We ran hybrid DFT (HSE06) on monoclinic Rb2TbErTe4 (space group P2/m) (remark: 4f levels left out) and found that its calculated energy band gap is 1.94 eV.
We ran DFT (r2SCAN) on monoclinic Sc5Ru (space group C2/m) and found that its total magnetic moment per atom is 0.00 Bohr magnetons per atom.
We ran r2SCAN + SOC on orthorhombic Ba4B11O20F (space group Cmc21) and found that its SOC-induced valence-band spin splitting is 0.00 meV and its energy separation of the spin-split conduction bands is 0.00 meV.
We ran DFT (r2SCAN) on Ba3GaO4F (space group I4/mcm) and found that its ab-plane hole mass is 7.1 mₑ and its hole effective mass along c is 2.9 mₑ.
We ran DFT (r2SCAN) on FeCoGe4 (space group Cmmm) and found that its shear modulus G is 61.5 GPa, its E is 157 GPa, its Poisson coefficient is 0.28, its density ρ is 6.76 g/cm3, its hydrostatic bulk modulus is 116 GPa and its elastic anisotropy index Aᵁ is 3.5.
We ran r2SCAN + SOC on Na2GaAlTe4 (space group I-4) and found that its r2SCAN Eg w/ SOC is 1.96 eV.
We ran DFT (r2SCAN) on tetragonal Rh4IrPt4 (space group I4/mmm) and found that its average Bader volume per Rh atom is 13.4 Å^3, its average Bader volume per Ir atom is 15.0 Å^3 and its average Bader volume per Pt atom is 15.3 Å^3.
When monoclinic Cs2CeP2S7 (space group C2) is calculated with r2SCAN+rVV10, the Cs 5p orbital occupancy per atom is 6.0, the centroid of the occupied Cs 5p PDOS (E_VBM = 0) is -8.56 eV, the Ce 5d orbital occupancy per atom is 1.7, the Ce 4f orbital occupancy per atom is 1.2, the centroid of the occupied Ce 4f PDOS (E_VBM = 0) is -0.23 eV and the P 3p orbital occupancy per atom is 2.8.